According to r²SCAN, the V_Ru–C complex in RuO2 (No. 136) (carbon with 3 O in its first coordination shell) (remark: run without spin, though r2SCAN would give the crystal moments) has a closest C-O contact of 1.30 Å and an off-centre distance of carbon from the closest ideal ruthenium site (vacated) of 1.05 Å.